bixbyite In2O3 (space group Ia-3), In-site Ca, charge 0, spin 1/2, on the In site with 6 O at a mean 2.18 Å, about C1 symmetry, nucleus: Ca with 6 O at 2.27 to 2.42 Å, part of the defect, 2.42 Å from the atom with the most spin; PBEsol on HSE06 geometries (remark: a lower, rearranged state exists; the isotropic part lacks core polarization); isotropic ⁴³Ca hyperfine coupling a: 1.55 MHz; axial ⁴³Ca hyperfine coupling b (A∥ = a + 2b): -0.17 MHz